Calculated properties

rutile MoO2 (P42/mnm), (101) surface, 10.4 Å film; r2SCAN (remark: doubtful: differences from other cells or methods may come from unequal k-meshes, smearings or other settings); largest local magnetic moment (spin contribution) 1.379 μB
monoclinic La3Co2Ge4 (C2/m), (010) face, slab thickness = 6.2 Å; HISS (remark: doubtful: it includes the strain energy of another functional's geometry); surface energy σ 1.41 J m⁻²